[r2SCAN] TlCdSb (space group Pnma), (010) surface, 9.9 Å film: calculated min. direct gap = 0.847 eV